Simulation summary

HfTiAg in P4/nmm by LAK (remark: doubtful: it includes the strain energy of another functional's geometry) => ΔE_f 0.1 eV atom⁻¹
palladium silicide in P-62m, -1% biaxial strain in the (10-10) plane by HISS => computed band gap E_g 0.0 eV; vs measured: unstrained Pd2Si (P-62m): band gap = 0 eV (a metal, no gap)